DFT results

An ordered monolayer of the phosphonic acid C11H23O3P (R-PO(OH)2 → RPO3H* + ½ H2, R = undec-10-enyl) on pristine (110) facet of W (3.54 × 10¹⁴ molecules/cm², 1 per cell) was studied in r²SCAN+rVV10 on rev-vdW-DF2 geometries (remark: not checked against measurements), where its average reaction energy per adsorbate (uncoated surface and gas as reference, negative = favourable) equals -3.71 eV and its φ (uncoated substrate) equals 5.02 eV.
Within r²SCAN, Cr replacing La in hexagonal La2O3 in P-3m1 (spin-polarized, total moment 5 μB at charge state -2 and 4 μB at charge state -3) (remark: one charge is never the lowest (negative U); the spin is unsure; it has rearranged away from the named sites; one vibration describes it poorly; from an extrapolated curve; such barriers missed their lab check, and real ones can be far lower) is found to have a classical barrier to electron trapping by the defect in charge state -2, from configuration-coordinate curves of 0.22 eV and a Marcus-theory energy barrier to electron capture, initial charge -2 of 0.15 eV.
substitutional Mn on the Mo site with an adjacent H adatom in freestanding single-layer 2H-MoTe2 was studied in HSE (remark: the same atoms are lower as another defect; not checked against measurements), where its complex binding energy for neutral pair from neutral constituents (isolated defects minus complex) equals 1.13 eV.
Within LDA, Al/V co-substituted ZrO2 (monoclinic, P21/c) with cation fractions of 3.12% and 3.12%, respectively (relaxed lattice parameters and positions (zero stress), one Zr30AlVO64 SQS, no configurational averaging) (remark: not checked against measurements) is found to have a calculated energy band gap (counting any defect levels) of 1.74 eV.
Within r²SCAN, an O atom (bonded to 2 In and 1 Ga; 2.38 Å from the defect) at interstitial H (charge -1; as H on metal; nearest metals Zn at 1.7 Å, In at 1.8 Å, In at 2.8 Å, In at 2.8 Å and Ga at 3.4 Å) in a-InGaZnO (In:Ga:Zn = 3:1:2) (remark: such values missed their lab check; a learned potential made the glass; usually not the lowest form at this charge) is found to have a ¹⁷O C_Q of 5.38 MHz and a η (EFG) of 0.55.
Within HSE, Mn replacing Si in 3C-SiC in F-43m (3C polytype, charge 0, spin 3/2, about Cs symmetry, nucleus: Mn with 4 C at 1.97 to 1.99 Å, part of the defect and with the most spin) (remark: not checked against measurements) is found to have a nuclear quadrupole coupling constant of ⁵⁵Mn of -93.2 MHz and a quadrupole asymmetry parameter of 0.24.
Within HSE, substitutional Ga on an Si site near the amorphous SiO2/amorphous InGaZnO4 interface (distance to interface 1 = 1.3 Å, in a-SiO2, O coordination number 4) (remark: one site in one model; involves a charge at which the stack's own anions bond to each other; this method missed its lab check) is found to have a +1/-1 trap level above the valence band edge of amorphous InGaZnO4 of 0.85 eV, a thermodynamic transition level (+1/-1), energy below the conduction band minimum of amorphous InGaZnO4 of 1.77 eV, a +1/-1 trap level above the valence band edge of amorphous SiO2 of 1.31 eV and a thermodynamic transition level (+1/-1), energy below the conduction band minimum of amorphous SiO2 of 6.16 eV.
Within r²SCAN, Mo at the coincidence interface of Ru(0001) with TiN(001) (substituting on the most open Ru site, one solute atom per 1.01 nm², matched at 16:11 surface cells, rotated by 4.3°, TiN strained by 3.1% and -0.2%) (remark: not checked against measurements; an idealized interface, with no sites tried inside the TiN) is found to have a solute segregation energy, referenced to a substitutional site in bulk Ru (negative values favour segregation) of -0.29 eV.
Within r²SCAN-D4//ωB97X-D3(BJ), the gas-phase oxidative addition Ir(MeCp) + HBr → IrH(MeCp)Br (remark: the same calculation in ωB97M-V missed its lab check on transition metals' reaction enthalpies; strong spin-orbit coupling is left out) is found to have a ΔH_rxn at 298 K of -373.0 kJ/mol.
Within HSE06 on r²SCAN geometries, an In atom (bonded to 4 O and 1 H; to 5 O without the defect; 1.83 Å from the defect) at interstitial H (charge -1; as H on metal; nearest metals Zn at 1.6 Å, In at 1.8 Å, Zn at 2.3 Å, Zn at 3.3 Å and In at 3.4 Å) in a-InZnO (In:Zn = 1:2) (remark: such values missed their lab check, which had only other elements; a learned potential made the glass; usually not the lowest form at this charge) is found to have a ¹¹⁵In C_Q of -205 MHz.
the chlorine-on-oxygen substitutional defect in InGaZnO4 (amorphous, low density, 5.53 g/cm³) (oxygen position formerly bound to four indium atoms at 2.14, 2.18, 2.25 and 2.26 Å, Fermi level at the bottom of the conduction band, relative to half a molecule each of Cl2 and O2) was studied in HISS (remark: a learned potential made the glass; not checked against measurements; one site in one model), where its energy of formation for charge state +1 equals 0.85 eV.
Within harmonic transition-state theory on r²SCAN+rVV10//rev-vdW-DF2, the loss of one O atom from adsorbed HCHO to the Ir(111) surface, leaving CH2* and O*, at a chlorine precoverage of 7.8 atoms per nm² (lateral cell area: 1.03 nm²) (remark: the same calculation in rev-vdW-DF2 missed its lab check on clean surfaces' barriers; the layer rearranges into a higher form than its reference, and a lower one may exist; an adsorbed state may be short-lived; the barrier may be too high, as the path starts above the reactants' lowest state; the search may have missed a lower arrangement of the layer; a lower path, on which other bonds change too, may exist) is found to have a log10(k_1/s⁻¹), forward step, T = 200 °C of -11.7, a log10(k_1/s⁻¹), forward step, T = 300 °C of -7.5 and a log10(k_1/s⁻¹), forward step, T = 400 °C of -4.4.
Within r²SCAN+rVV10, SiHMe3 adsorbed on bare wurtzite ZnO(10-10) (coverage 0.75 per nm², intact) (remark: not checked against measurements; at best metastable, as a reacted form is lower in r2SCAN+rVV10) is found to have an electronic adsorption energy ΔE_ads, exothermic negative of -0.95 eV.
the second transition state in the aqueous cleavage of the Si-O bond of Si-OH at a bridgehead of the cage Si(OSiH2O)3SiH (a cluster model of SiO2) by water (3 further explicit waters, in pure water, associative path; at this point: 2 H transfers) was studied in B3LYP-D4/C-PCM, where its length of the Si–O bond to the leaving group equals 1.694 angstrom and its imaginary-mode frequency ν_i (magnitude) equals 657 cm⁻¹.
An O atom (of a hydroxyl; neighbours Ga at 1.87 Å (which has 4 O), In at 2.25 Å (6 O); H at 0.971 Å; 0.97 Å from the defect) at interstitial H (charge +1; as a hydroxyl; nearest metals Ga at 2.3 Å, In at 2.8 Å, Ga at 3.0 Å, Zn at 3.1 Å and Ga at 3.2 Å) in a-InGaZnO (In:Ga:Zn = 1:4:1) (broadening = 1 eV, energy calibrated to expt. ZnO peak) was studied in r²SCAN with half a core hole (remark: such values missed their lab check; a learned potential made the glass; includes a lasting rearrangement of the glass), where its oxygen K-edge XAS onset (0.25 Mb cross-section threshold) equals 534.23 eV, its intensity-weighted mean energy of the O K-edge absorption (528–548 eV) equals 539.87 eV, its energy position of peak 1 of 2 in the O K-edge X-ray absorption near-edge structure equals 537.6 eV and its photon energy of O K-edge absorption peak 2 of 2 equals 539.4 eV.
Within RPBE//rev-vdW-DF2, Si3H8* dissociation to SiH3SiHSiH3* + H* on the (110) face of Si-terminated Mo3Si carrying 3.7 PF3 per nm² (lateral cell area: 1.35 nm²) (remark: the layer rearranges into a higher form than its reference, and a lower one may exist; the barrier may be too high, as the path starts above the reactants' lowest state; the reactant is unbound in this method, so this means little) is found to have a barrier height from the adsorbed reactant to the transition state of 0.90 eV.
Within r²SCAN+rVV10//rev-vdW-DF2, the reaction Ni(CH2CHCH2)Cp(g) + 2 SiH3Cl(g) → NiSi(s) + CpH(g) + CH3CHCH2(g) + SiCl2(g) + 2 H2(g) (remark: this method missed its lab check, putting depositions too far uphill) is found to have a ΔE_elec of reaction of -0.46 eV, a Δ_rG at 200 °C, p_i = 1 bar for every gas of -1.71 eV, a Δ_rG at 300 °C, p_i = 1 bar for every gas of -1.98 eV and a Δ_rG at 400 °C, p_i = 1 bar for every gas of -2.24 eV.
Within BEEF-vdW on rev-vdW-DF2 geometries, an ordered monolayer of the amine C4H11N (R-NH2 → RNH2*, R = butyl) on pristine (111) facet of Ni (3.85 × 10¹⁴ molecules/cm², 1 per cell) (remark: not checked against measurements) is found to have an average reaction energy per adsorbate (uncoated surface and gas as reference, negative = favourable) of -0.75 eV and a φ (uncoated substrate) of 5.28 eV.
Within RPBE, Ru on Ta's site in rock-salt TaC in Fm-3m (remark: not checked against measurements) is found to have a diagonal component of the isotropic elastic dipole tensor, P_11 = P_22 = P_33 (positive for lattice expansion) of -3.0 eV.
Within PBEsol ΔSCF on r²SCAN+rVV10 geometries, a surface Ge atom (bonded to 3 Ge, and to N of the adsorbate; 0.4 Å below the adsorbate-free surface's top heavy atom) beside intact adsorbed SiMe3(NHSiMe3) on pristine p(2×2)-reconstructed Ge(100) with buckled dimers (areal coverage of 0.78 per square nanometer) (remark: its lab check passed, but had no case like this; a 3p hole stands in for the 3d one) is found to have a Ge 3d5/2 binding energy (referenced to the vacuum level of the adsorbate-free surface, calibrated to one measured line) of 34.20 eV and a Ge 3d5/2 binding energy shift relative to the substrate peak of 0.38 eV.
Within HSE06 (relaxed in HSE06), interstitial hydrogen in amorphous indium silicon oxide (In:Si = 14:1) (E_F at the CBM, referenced to ½H2) (remark: a learned potential made the glass; not checked against measurements) is found to have a standard deviation among samples of the formation energy at the energetically most favorable site, charge +1 of 0.13 eV and a standard deviation among samples of the energy of formation at the energetically most favourable site for charge -1, considering only hydridic H at charge -1 of 0.32 eV.
Within HSE06//r²SCAN+rVV10, the fluorinated anatase TiO2 (001) surface bearing 4.7 terminal F/nm², after 2.3 O/nm² were each substituted by 2 F (A = 1.28 nm² per surface cell) (remark: a rebuilt layer, which a real surface needn't reach) is found to have a highest occupied energy level in the top half of the slab with respect to vacuum of -9.70 eV and a LUMO level of the upper half of the slab relative to vacuum of -5.82 eV.
Within r²SCAN+rVV10//rev-vdW-DF2, the reaction RuCl* → Ru* + Cl* on Ru/Si-terminated CsCl-type RuSi(110) precovered with 14.4 Si per nm² (0.97 nm² cell) (remark: this method puts whole depositions too far uphill; an adsorbed state may be short-lived; the surface itself rearranges) is found to have a reaction energy with each species adsorbed separately of -0.21 eV.
Within LAK on r²SCAN geometries, a Ga atom (with a share of the trapped electrons; neighbours O at 1.84, 1.89 and 1.92 Å; nearest metal Ga at 2.45 Å; 1.56 Å from the defect) at an O vacancy (charge 0; the missing O was bonded to 2 Ga and 1 Zn; nearest metals Ga at 1.6 Å, Ga at 1.6 Å, Zn at 2.3 Å, Ga at 2.9 Å and Ga at 3.2 Å) in a-GaZnO (Ga:Zn = 5:1) (remark: such values missed their lab check; a learned potential made the glass) is found to have a ⁷¹Ga QCC (C_Q) of 21.5 MHz and a η (EFG) of 0.58.
Within r²SCAN, cadmium-doped wurtzite ZnS (50% of cation sites) (relaxed lattice parameters and positions (zero stress), one Zn24Cd24S48 SQS, no configurational averaging) (remark: not checked against measurements) is found to have an electromechanical coupling factor kt² of 1.2 %.
Within r²SCAN-D4/SMD//B3LYP-D4 with no outer waters, the aqueous-phase reaction [Zr(C2H5NO2)(OH)2(H2O)4]²⁺ + C2H5NO2 → [Zr(C2H4NO2)(C2H5NO2)(OH)(H2O)3]²⁺ + 2 H2O (ligand, in any protonation state: glycinate) (remark: not checked against measurements, and ωB97M-V/SMD's mean absolute error on binding constants is 9.3 log units) is found to have a logarithm of the equilibrium constant (log_10 K) at 25 °C of 3.6.
(Zn, Ge) co-doped layered hexagonal GaN with 16.7% Zn and 16.7% Ge on the cation sites, layers held flat (relaxed lattice parameters and positions (zero stress), one Ga32Zn8Ge8N48 SQS, no configurational averaging) was studied in r²SCAN+rVV10, where its cell volume normalised by the number of cation sites equals 22.24 Å^3 and its c/a equals 1.421.
Within r²SCAN, a Zn atom (bonded to 3 O; to 4 O without the defect; 2.36 Å from the defect) at an O vacancy (charge 0; the missing O was bonded to 3 Ga and 1 Zn; nearest metals Ga at 1.6 Å, Ga at 1.7 Å, Ga at 2.1 Å, Zn at 2.4 Å and Ga at 3.1 Å) in a-GaZnO (Ga:Zn = 1:2) (remark: such values missed their lab check; a learned potential made the glass) is found to have a ⁶⁷Zn quadrupole coupling constant (C_Q) of 48.7 MHz and a η (EFG) of 0.39.
Within r²SCAN-D4//rev-vdW-DF2, the vaporization of solid HgI2 to HgI2(g) (layered, space group I41/amd, Z = 8 per primitive cell) (remark: the same calculation in rev-vdW-DF2 missed its lab check on differences between like compounds) is found to have a sublimation energy at 0 K without ZPE of 76.0 kJ/mol, a ΔH_sub(298 K) of 72.4 kJ/mol and a DFT-D4 dispersion term in the electronic sublimation energy of 30.2 kJ/mol.
Within ωB97M-V/SMD//B3LYP-D4, the breaking of the Al-N bond in a cluster model of AlN, AlCl2(H2O)-NHAl(OH)2(H2O), on reaction with H3PO4 in the aqueous phase (3 additional explicit water molecules, 1 M etchant, pathway in which the metal first binds the incoming group) (remark: this method missed its lab check; includes the metal's uptake of water; the metal may hold too few waters; forms with a further bridge, which can be much lower, were left out) is found to have an electronic energy ΔE of the prereaction complex referenced to the free reactants of -118.6 kJ/mol, an electronic energy of the Al–O bond-forming first transition state with respect to the separated reactants of -98.6 kJ/mol, a relative electronic energy of the intermediate with the bond uncleaved and a new ligand other than water at the metal center (separated reactants = 0) of -138.9 kJ/mol, an E_el(TS2, Al–N cleavage) − E_el(separated reactants) of -66.4 kJ/mol and an electronic energy of the post-reaction complex with respect to the separated reactants of -199.6 kJ/mol.
Within RPBE at r²SCAN's lattice, S replacing N in hexagonal GaN (charge state +1, C_3v symmetry) is found to have an average distance between the defect S atom and 4 neighboring Ga atoms of 2.251 angstrom.
The complex formed by Mg replacing Ga and a H interstitial defect in zinc blende GaAs (charge -1, spin 1/2, about Cs symmetry, nucleus: As with 1 H at 1.71 Å, 3 Ga at 2.45 to 2.57 Å and 1 Mg at 2.58 Å, 1.71 Å from the atom with the most spin) was studied in HSE (remark: this charge is never the stable one; not fully relaxed), where its C_Q(⁷⁵As) equals 112 MHz, its quadrupole asymmetry parameter equals 0.80, its N↑ − N↓ in the atom's Voronoi cell equals 0.129 electrons, its s contribution to the site's PAW-sphere spin magnetisation equals 0.025 electrons, its PAW-sphere p spin population of the atom equals 0.012 electrons and its N_d↑ − N_d↓ in the atom's PAW sphere equals 0.020 electrons.